First-principles data

hexagonal B2Ir3Pu (P6/mmm, hexagonal) by LDA (remark: without LO-TO splitting) → maximum zone-center phonon frequency (no LO-TO splitting) 666 cm^-1
monoclinic C2H6Zn (P2_1/c, monoclinic), external pressure of 2 GPa by rVV10 (remark: without LO-TO splitting) → maximum zone-center phonon frequency (no LO-TO splitting) 3054 cm^-1
tetragonal ClPrSe (P4/nmm, tetragonal) by SevenNet-0 (machine-learned potential) (remark: without LO-TO splitting) → maximum zone-center phonon frequency (no LO-TO splitting) 238 cm^-1
tetragonal BiLuZr (P4/nmm, tetragonal) by r²SCAN (remark: without LO-TO splitting) → maximum zone-center phonon frequency (no LO-TO splitting) 226 cm^-1
tetragonal LuNSc2Zn (P4/mmm, tetragonal) by r²SCAN (remark: without LO-TO splitting) → maximum zone-center phonon frequency (no LO-TO splitting) 454 cm^-1
monoclinic AuCu2In4 (C2/m, monoclinic) by GGA-PBEsol (remark: without LO-TO splitting) → maximum zone-center phonon frequency (no LO-TO splitting) 191 cm^-1
L12 Pd3Ti (Pm-3m, cubic) by SevenNet-l3i5 (machine-learned potential) (remark: without LO-TO splitting) → maximum zone-center phonon frequency (no LO-TO splitting) 213 cm^-1
tetragonal AlPt2Ti (P4/mmm, tetragonal), biaxial ε_∥ = -3%, (001) plane by rev-vdW-DF2 (remark: without LO-TO splitting) → maximum zone-center phonon frequency (no LO-TO splitting) 353 cm^-1
tetragonal HgLiTe2Tl (I-4m2, tetragonal) by r²SCAN (remark: without LO-TO splitting) → maximum zone-center phonon frequency (no LO-TO splitting) 259 cm^-1
monoclinic Mg2Se3TeZn2 (C2, monoclinic) by PET-OMAD-S (machine-learned potential) (remark: without LO-TO splitting) → maximum zone-center phonon frequency (no LO-TO splitting) 283 cm^-1
ZnAs2Te (R3m) by PET-OMAD-S+D3(BJ) (machine-learned potential) (remark: without LO-TO splitting) → maximum zone-center phonon frequency (no LO-TO splitting) 268 cm^-1
Sr2ScCuO6 (Fm-3m) by MACE-MPA-0 (machine-learned potential) (remark: without LO-TO splitting) → maximum zone-center phonon frequency (no LO-TO splitting) 633 cm^-1